compound, case, method, remark, transition level ε(0/2+) measured down from the CBM [eV], transition level ε(0/2+) measured from the VBM [eV]
self-trapped holes (a peroxide at charge +2) in amorphous In-Ga-Zn oxide (In:Ga:Zn = 2:3:1), mean over sites at the top of the valence band, HISS, "a learned potential made the glass; not checked against measurements, and a related check on crystals missed", 2.32, 1.32